individual Rh adatom at the Ag(111) B-step with triangular microfacets / transition-state theory on PBEsol with r2SCAN+rVV10's prefactor (remark: the same calculation in r2SCAN+rVV10 missed its lab check on barriers; the adatom is metastable, as it's lower once it enters or rearranges the surface; only a scale, as the barrier is under 3 kT) / k_terrace per path for hopping (T = 25 °C): 4.3e+11 s⁻¹ / k_terrace per path for hopping (T = 100 °C): 5.8e+11 s⁻¹ / k_terrace per path for hopping (T = 250 °C): 8.3e+11 s⁻¹ / k_terrace per path for hopping (T = 400 °C): 1e+12 s⁻¹
isolated Zr adatom on Cu(111) at an A step (square microfacet) / transition-state theory on r2SCAN+rVV10 (remark: this method missed its lab check on barriers; the adatom is metastable, as it's lower once it enters or rearranges the surface; only a scale, as the barrier is under 3 kT) / k_terrace per path for hopping (T = 25 °C): 1.7e+11 s⁻¹ / k_terrace per path for hopping (T = 100 °C): 2.7e+11 s⁻¹ / k_terrace per path for hopping (T = 250 °C): 4.6e+11 s⁻¹ / k_terrace per path for hopping (T = 400 °C): 6.1e+11 s⁻¹
a single Cu adatom at a close-packed step of Pt(100) / transition-state theory on PBEsol with r2SCAN+rVV10's prefactor (remark: the same calculation in r2SCAN+rVV10 missed its lab check on barriers) / k_terrace per path for hopping (T = 25 °C): 0.025 s⁻¹ / k_terrace per path for hopping (T = 100 °C): 18 s⁻¹ / k_terrace per path for hopping (T = 250 °C): 32000 s⁻¹ / k_terrace per path for hopping (T = 400 °C): 2e+06 s⁻¹
a single Sb adatom at a close-packed step of Nb(110) / transition-state theory on RPBE with PBEsol's prefactor (remark: the same calculation in r2SCAN+rVV10 missed its lab check on barriers; the slab's magnetism may be an artefact) / k_terrace per path for hopping (T = 25 °C): 9.7e+06 s⁻¹ / k_terrace per path for hopping (T = 100 °C): 1.1e+08 s⁻¹ / k_terrace per path for hopping (T = 250 °C): 1.8e+09 s⁻¹ / k_terrace per path for hopping (T = 400 °C): 8.2e+09 s⁻¹
a single Hf adatom at an A step (with a square microfacet) of Re(0001) / transition-state theory on RPBE with r2SCAN+rVV10's prefactor (remark: the same calculation in r2SCAN+rVV10 missed its lab check on barriers; only a scale, as the barrier is under 3 kT) / k_terrace per path for hopping (T = 250 °C): 8.8e+10 s⁻¹ / k_terrace per path for hopping (T = 400 °C): 1.6e+11 s⁻¹
isolated Ir adatom on Pd(111) at an A step (square microfacet) / transition-state theory on r2SCAN+rVV10 with PBEsol's prefactor (remark: this method missed its lab check on barriers; the adatom is metastable, as it's lower once it enters or rearranges the surface; functionals disagree on its spin; the slab's magnetism may be an artefact; only a scale, as the barrier is under 3 kT) / k_terrace per path for hopping (T = 100 °C): 1.7e+11 s⁻¹ / k_terrace per path for hopping (T = 250 °C): 3.5e+11 s⁻¹ / k_terrace per path for hopping (T = 400 °C): 5.3e+11 s⁻¹
a single Pd adatom at a B step (with a triangular microfacet) of Au(111) / transition-state theory on PBEsol with r2SCAN+rVV10's prefactor (remark: the same calculation in r2SCAN+rVV10 missed its lab check on barriers) / k_terrace per path for hopping (T = 25 °C): 3.9e+10 s⁻¹ / k_terrace per path for hopping (T = 100 °C): 8.8e+10 s⁻¹